crystal, symmetry, system, theory, remark, result
a-SiO₂ with Si-CH₃ species at an areal density of 4.1 nm⁻², -, "etch step (*O)2Si(CH3)2 + HF(g) → (*O)SiF(CH3)2 + *OH (HF breaking the Si-O back bond), Si site with initial bond lengths Si-O 1.64, 1.65 Å and Si-C 1.84, 1.85 Å, breaking the 1.65 Å bond, 1.45 nm² cell", rev-vdW-DF2//r2SCAN+rVV10, r2SCAN+rVV10 missed its lab check on barriers; may include the release of crowding strain; one patch of a glass that a learned potential made; one site of one small amorphous model, activation energy from the adsorbed state 1.27 eV; ETS (relative to separated reactants) 0.86 eV; reverse barrier 1.17 eV
polar orthorhombic HfO₂ with Ce substituting for 6.25% of the cations, -, "(001) film, biaxial strain ε = -3%, one quasi-random cation arrangement in a Hf₃₀Ce₂O₆₄ cell", r2SCAN, not checked against measurements, a lattice parameter 5.110 Å; cell length b 4.906 Å; c 5.194 Å
gaseous RuOBr, -, name: bromooxoruthenium, PBE0-D3(BJ)//ωB97X-D3(BJ), not checked against measurements; a ground state's spin is unsure, first adiabatic ionization energy 9.14 eV; electron affinity (vertical) 1.98 eV; adiabatic EA 2.49 eV
m-ZrO₂, -, "Si(Zr), net magnetization 0 μB (q = 0), 1 μB (q = -1), metastable geometry for q = 0", r2SCAN, -, mass-weighted structural difference ΔQ = (Σ mi ΔR_i²)^½ between charge states 0 and -1 5.38 amu^½ Å; peak atomic displacement for the 0/-1 charge-state pair 0.54 Å
gas-phase reaction In(OEt)3 → InH(OEt)2 + MeCHO, -, -, transition-state theory on ωB97M(2)//PBE0-D3(BJ), not checked against measurements, log10 k∞ (s⁻¹) at 200 °C -1.4; log10 k∞ (s⁻¹) at 300 °C 1.2; log10 k∞ (s⁻¹) at 400 °C 3.0
bare RuAl(110), -, "surface Ru atom (bonded to 6 Al and 4 Ru, and to C and Ga of the adsorbate; 0.2 Å above the adsorbate-free surface's top heavy atom) beside intact adsorbed GaEt3, coverage 1.00 per nm²", RPBE ΔSCF on r2SCAN+rVV10 geometries, "its lab check passed, but had no case like this; partly dissociated, with a bond stretched by over 18%; its calibration, in a metal, may not carry over; at best metastable, as a reacted form is lower", "Ru 3d5/2 core-level binding energy (CLBE, Fermi-level reference, aligned to one measured peak) 278.95 eV"
interstitial N at the coincidence interface of IrAl(110) with Ta-terminated WC-type TaN(0001), -, "most stable interstitial site, one solute atom per 1.14 nm², matched at 9:16 surface cells, rotated by 5.9°, TaN strained by -0.4% and -4.2%", r2SCAN, "not checked against measurements; an idealized interface, with no sites tried inside the TaN", ΔE for moving the solute from an interstitial site in bulk IrAl to the segregation site (negative = downhill) -3.92 eV
monoclinic HfZrO₄, "P2₁, monoclinic", "Al(Zr), chemically ordered alloy", r2SCAN with HSE06 band edges, such peaks were too low in GaN; this method missed its lab check on levels, peak emission energy Eem for electron capture at charge 0 (if radiative) 3.32 eV
single Fe adatom on a free-standing pristine 1T-SnS₂ monolayer, -, -, r2SCAN+rVV10, this method missed its lab check, "−ΔE_ads at the most stable site, relative to the free atom 3.66 eV; penetration transition-state energy vs. free atom -1.50 eV; energy change on moving one Fe atom from the bulk to its most stable site 1.23 eV; formation energy of the pass-through transition state, referenced to bulk Fe 3.38 eV"
bare W(110), -, "reaction CoCp(CO)2 → C7H4CoO2* + H* (by C-H scission; CoCp(CO)2 = dicarbonyl(cyclopentadienyl)cobalt), 1.13 nm² cell", rev-vdW-DF2//r2SCAN+rVV10, not checked against measurements, E(adsorbed products) − E(separated reactants) -4.59 eV
"N/GaN(10-10) (single adatom, bare surface)", -, -, r2SCAN+rVV10, "not checked against measurements; one such structure, met by chance", "adsorption energy from the isolated gas-phase atom, surface-incorporated or rearranged configuration -3.206 eV"
Si–O cleavage reaction Si(CH₃)(OH)₂–OSiH₃ + HF + H₃PO₄ in water (cluster model of low-k OSG), -, "3 extra explicit H2O, [preassociated etchant] = 1 M, associative mechanism", LC-ωPBE-D3(BJ)/SMD//B3LYP-D4, this method missed its lab check, ΔG‡ at 25 °C (maximum rise in G from the reactants or any prior minimum) 69.1 kJ/mol; decadic logarithm of the Eyring–Polanyi rate per bond in s⁻¹ at 25 °C with the pre-formed etchant complex at 1 mol dm⁻³ 0.7